Computed values

| Crystal | Case | Theory | Remark | Result |
|---|---|---|---|---|
| Sn(NMe2)4 adsorbed on bare Ru(0001) | coverage 0.99 per nm², intact | r2SCAN+rVV10 | partly dissociated, with a bond stretched by over 18%; at best metastable, as a reacted form is lower in r2SCAN+rVV10 | shortest Sn_ads–Ru_surf bond distance 2.78 angstrom; shortest N_ads–Ru_surf bond distance 2.13 angstrom; maximum change in Sn–N bond length upon adsorption 0.445 angstrom; maximum change in C–H bond length upon adsorption 0.029 angstrom |
| Sn(NMe2)4 adsorbed on bare RuAl(110) | coverage 1.00 per nm², intact | r2SCAN+rVV10 | partly dissociated, with a bond stretched by over 18%; at best metastable, as a reacted form is lower in r2SCAN+rVV10 | shortest Sn_ads–Ru_surf bond distance 2.92 angstrom; shortest Sn_ads–Al_surf bond distance 2.89 angstrom; shortest C_ads–Ru_surf bond distance 2.51 angstrom; shortest N_ads–Ru_surf bond distance 2.14 angstrom; shortest H_ads–Ru_surf bond distance 1.92 angstrom; maximum change in Sn–N bond length upon adsorption 0.395 angstrom |